{"compound": "gaseous SiH2(CF3)", "system": "name: dihydrido(trifluoromethyl)silicon", "method": "ωB97X-D3(BJ)", "Si partial atomic charge (Hirshfeld) [e]": 0.27, "net charge on each H atom from Hirshfeld population analysis [e]": -0.05, "sum of Hirshfeld atomic charges over the CF3 group [e]": -0.16, "Hirshfeld atomic spin population of silicon": 0.82, "integrated spin density on each H atom (Hirshfeld partitioning)": 0.05, "sum of Hirshfeld atomic spin populations over the trifluoromethyl ligand": 0.08}